Simulation summary

According to r2SCAN + spin-orbit coupling, Sc$_{2}$Fe$_{3}$Co [P6$_{3}$/mmc, no. 194] has an iron orbital moment m$_{orb}$ for S ∥ c of 0.045 μB and a Fe orbital moment for magnetization along the a axis of 0.044 μB.
According to HSE06 + spin-orbit coupling, mobile holes (h⁺) in BaCu$_{2}$O$_{4}$ [I4$_{1}$/a, no. 88] has a 600 K Seebeck coefficient when doped to 1e+18 carriers per cubic centimeter of 819 uV/K, a 600 K Seebeck coefficient when doped to 1e+19 carriers per cubic centimeter of 620 uV/K, a 600 K Seebeck coefficient when doped to 1e+20 carriers per cubic centimeter of 422 uV/K and a 600 K Seebeck coefficient when doped to 1e+21 carriers per cubic centimeter of 225 uV/K.
At the r2SCAN+rVV10 with HSE06 band edges level, Bi2Se3 on GaS shows a CBO (Bi$_{2}$Se$_{3}$ − GaS) of -1.954 eV.
At the r2SCAN meta-GGA level, SrPd3AgAu [P-6m2] shows an unsigned quadrupole coupling constant (QCC) of Au of 331 MHz and a highest nuclear quadrupole resonance frequency of gold of 165 MHz.
At the r2SCAN meta-GGA level, ZnIr2Se4 [Fd-3m] shows a V$_{zz}$(Ir) of -12.6 ×10²¹ V/m², an electric field gradient asymmetry η at the iridium nucleus of 0.00, an unsigned quadrupole coupling constant (QCC) of Ir of 248 MHz and a highest nuclear quadrupole resonance frequency of iridium of 124 MHz.
According to r2SCAN+rVV10, the 197Au nuclear gamma resonance (NGR) spectrum of Ba$_{2}$AuP$_{3}$ [P2$_{1}$/c, no. 14] has an Au Mössbauer ΔE$_{Q}$ of 4.51 mm/s, a V$_{zz}$(Au) of 41.9 ×10²¹ V/m² and an electric field gradient asymmetry η at the gold nucleus of 0.30.
At the r2SCAN meta-GGA level, VFeSb [P$\bar{3}$m1, no. 164] shows a mean Bader atomic volume of vanadium of 11.9 Å3, a mean Bader atomic volume of iron of 13.1 Å3 and a mean Bader atomic volume of antimony of 23.5 Å3.
At the r2SCAN + spin-orbit coupling level, Fe3Ni12Si [P4/mmm] shows a silicon orbital moment m$_{orb}$ for S ∥ c of -0.002 μB and a Si orbital moment for magnetization along the a axis of -0.002 μB.